Simulation summary

## Al2CuAg (Pmmm)
GGA-PBEsol results
bulk modulus K: 110 GPa

## ordered RbBr0.2I0.8 (I4/mmm)
GGA-PBEsol results
bulk modulus K: 11 GPa

## GaAlTe3 (Cc)
GGA-PBEsol results
bulk modulus K: 27 GPa

## Ga3AlAs3Sb (R3m)
LDA results
bulk modulus K: 67 GPa

## Mg4SSeTe2 (Amm2)
GGA-PBEsol results
bulk modulus K: 43 GPa

## TaNb4 (I4/m)
PET-MAD-S 1.6 (machine-learned potential) results
bulk modulus K: 111 GPa

## ZnCdMgO3 (R3m)
SevenNet-l3i5+D3(BJ) (machine-learned potential) results
bulk modulus K: 116 GPa

## GaInTe2S (Cm)
rVV10 results
bulk modulus K: 30 GPa